Simulation summary

Within hybrid DFT (HSE06), BeMnO$_2$ (space group Pna2$_1$, No. 33) is found to have a largest atomic moment of 4.00 μB, a magnetisation of 0.00 T and a lead of parallel spins over the best other order of -169 meV per magnetic atom.